DFT results

At the r2SCAN's bands fitted to HSE06's (with spin-orbit coupling) level, Cu1 In2 Li1 Te4 (I-4, No. 82) shows a band-gap energy of the bands employed, from HSE06 with spin-orbit coupling (SOC) of 1.28 eV.
At the r2SCAN's bands fitted to HSE06's (with spin-orbit coupling) level, Ge1 Rb1 (I41/acd, No. 142) shows a band-gap energy of the bands employed, from HSE06 with spin-orbit coupling (SOC) of 1.48 eV.
At the r2SCAN's bands fitted to HSE06's (with spin-orbit coupling) level, ordered SnSe0.5S0.5 (Pmn21, No. 31) (temperature: 600, bands: hse06, carriers: holes, doping: 19) shows a band-gap energy of the bands employed, from HSE06 with spin-orbit coupling (SOC) of 1.01 eV.
At the r2SCAN's bands fitted to HSE06's (with spin-orbit coupling) level, In2 Si1 Te1 (I-42d, No. 122) (temperature: 600, bands: hse06, carriers: electrons, doping: 19) shows a band-gap energy of the bands employed, from HSE06 with spin-orbit coupling (SOC) of 0.98 eV.
According to r2SCAN's bands fitted to HSE06's (with spin-orbit coupling), S2 Sc2 Se1 (Fddd, No. 70) (temperature: 600, bands: hse06, carriers: electrons, doping: 19) has a band-gap energy of the bands employed, from HSE06 with spin-orbit coupling (SOC) of 1.49 eV.
According to r2SCAN's bands fitted to HSE06's (with spin-orbit coupling), Ag2 Ge1 Mg1 S4 (I-4, No. 82) has a band-gap energy of the bands employed, from HSE06 with spin-orbit coupling (SOC) of 2.42 eV.
According to r2SCAN's bands fitted to HSE06's (with spin-orbit coupling), Ga4TeSe3 (P63mc) has a band-gap energy of the bands employed, from HSE06 with spin-orbit coupling (SOC) of 1.19 eV.
At the r2SCAN's bands fitted to HSE06's (with spin-orbit coupling) level, Li2 O2 Pd1 (Immm, No. 71) shows a band-gap energy of the bands employed, from HSE06 with spin-orbit coupling (SOC) of 3.29 eV.
At the r2SCAN's bands fitted to HSE06's (with spin-orbit coupling) level, HfH2S (R3m) shows a band-gap energy of the bands employed, from HSE06 with spin-orbit coupling (SOC) of 0.98 eV.
At the r2SCAN's bands fitted to HSE06's (with spin-orbit coupling) level, Ge1 O3 Si1 (R-3, No. 148) shows a band-gap energy of the bands employed, from HSE06 with spin-orbit coupling (SOC) of 3.63 eV.
According to r2SCAN's bands fitted to HSE06's (with spin-orbit coupling), Ba3 Sn2 (P43212, No. 96) has a band-gap energy of the bands employed, from HSE06 with spin-orbit coupling (SOC) of 0.73 eV.
At the r2SCAN's bands fitted to HSE06's (with spin-orbit coupling) level, La3AlS6 (Cmc21) shows a band-gap energy of the bands employed, from HSE06 with spin-orbit coupling (SOC) of 3.09 eV.
According to r2SCAN's bands fitted to HSE06's (with spin-orbit coupling), ordered Ba0.75Sr0.25MoO4 (P-4, No. 81) (temperature: 900, bands: hse06, carriers: electrons, doping: 19) has a band-gap energy of the bands employed, from HSE06 with spin-orbit coupling (SOC) of 5.43 eV.
At the r2SCAN's bands fitted to HSE06's (with spin-orbit coupling) level, Ge1 O3 Zr1 (R-3, No. 148) shows a band-gap energy of the bands employed, from HSE06 with spin-orbit coupling (SOC) of 2.89 eV.
At the r2SCAN's bands fitted to HSE06's (with spin-orbit coupling) level, Ag2 Be1 S4 Sn1 (I-42m, No. 121) shows a band-gap energy of the bands employed, from HSE06 with spin-orbit coupling (SOC) of 1.45 eV.
According to r2SCAN's bands fitted to HSE06's (with spin-orbit coupling), Ba2 Ge1 P2 (P21/c, No. 14) has a band-gap energy of the bands employed, from HSE06 with spin-orbit coupling (SOC) of 0.94 eV.
According to r2SCAN's bands fitted to HSE06's (with spin-orbit coupling), ε-InSe (P-6m2, No. 187) has a band-gap energy of the bands employed, from HSE06 with spin-orbit coupling (SOC) of 1.13 eV.
At the r2SCAN's bands fitted to HSE06's (with spin-orbit coupling) level, Al2 Ca1 O7 Sb2 (R32, No. 155) shows a band-gap energy of the bands employed, from HSE06 with spin-orbit coupling (SOC) of 4.35 eV.
According to r2SCAN's bands fitted to HSE06's (with spin-orbit coupling), Sc1 Se3 Y1 (Cmcm, No. 63) has a band-gap energy of the bands employed, from HSE06 with spin-orbit coupling (SOC) of 0.80 eV.
At the r2SCAN's bands fitted to HSE06's (with spin-orbit coupling) level, ordered Cd0.75Zn0.25S (P-43m, No. 215) shows a band-gap energy of the bands employed, from HSE06 with spin-orbit coupling (SOC) of 2.35 eV.
According to r2SCAN's bands fitted to HSE06's (with spin-orbit coupling), Hg1 Li2 Si1 Te4 (I-42m, No. 121) has a band-gap energy of the bands employed, from HSE06 with spin-orbit coupling (SOC) of 1.31 eV.
According to r2SCAN's bands fitted to HSE06's (with spin-orbit coupling), ordered Mg0.5Hg0.5S (P-4m2, No. 115) has a band-gap energy of the bands employed, from HSE06 with spin-orbit coupling (SOC) of 2.08 eV.
At the r2SCAN's bands fitted to HSE06's (with spin-orbit coupling) level, orthorhombic BaGe2 shows a band-gap energy of the bands employed, from HSE06 with spin-orbit coupling (SOC) of 0.93 eV.
According to r2SCAN's bands fitted to HSE06's (with spin-orbit coupling), Ag1 Cs1 Te2 (C2/m, No. 12) has a band-gap energy of the bands employed, from HSE06 with spin-orbit coupling (SOC) of 0.70 eV.
According to r2SCAN's bands fitted to HSE06's (with spin-orbit coupling), Cd1 Ga1 S1 Sb1 (Pmn21, No. 31) (temperature: 300, bands: hse06, carriers: holes, doping: 19) has a band-gap energy of the bands employed, from HSE06 with spin-orbit coupling (SOC) of 0.98 eV.
At the r2SCAN's bands fitted to HSE06's (with spin-orbit coupling) level, ordered In0.875Ga0.125P (F-43m, No. 216) shows a band-gap energy of the bands employed, from HSE06 with spin-orbit coupling (SOC) of 1.42 eV.
At the r2SCAN's bands fitted to HSE06's (with spin-orbit coupling) level, Sc2TiO5 (Cmc21) shows a band-gap energy of the bands employed, from HSE06 with spin-orbit coupling (SOC) of 4.95 eV.
According to r2SCAN's bands fitted to HSE06's (with spin-orbit coupling), Cd1 Se3 Zn2 (Cc, No. 9) has a band-gap energy of the bands employed, from HSE06 with spin-orbit coupling (SOC) of 1.94 eV.
According to r2SCAN's bands fitted to HSE06's (with spin-orbit coupling), ordered Mg0.4Cd0.6Te0.2S0.8 (I-4m2, No. 119) has a band-gap energy of the bands employed, from HSE06 with spin-orbit coupling (SOC) of 1.63 eV.
At the r2SCAN's bands fitted to HSE06's (with spin-orbit coupling) level, defect chalcopyrite HgGa2Te4 shows a band-gap energy of the bands employed, from HSE06 with spin-orbit coupling (SOC) of 1.25 eV.
According to r2SCAN's bands fitted to HSE06's (with spin-orbit coupling), CuHg2AlTe4 (I-4) (temperature: 900, bands: hse06, carriers: holes, doping: 19) has a band-gap energy of the bands employed, from HSE06 with spin-orbit coupling (SOC) of 0.80 eV.
At the r2SCAN's bands fitted to HSE06's (with spin-orbit coupling) level, Cs1 Se2 Te4 (P1, No. 1) shows a band-gap energy of the bands employed, from HSE06 with spin-orbit coupling (SOC) of 1.13 eV.